clean monoclinic HfO2(001), ordered monolayer of the phosphonic acid C18H39O3P (R-PO(OH)2 → RPO3H* + H*, R = octadecyl, H* on a surface anion), 3.79 molecules/nm², 1 per cell / BEEF-vdW on rev-vdW-DF2 geometries (remark: this kind of calculation missed its lab check; such changes were mostly too negative) / work function shift relative to the uncoated surface, from the vacuum potential step in the absence of band bending: -1.49 eV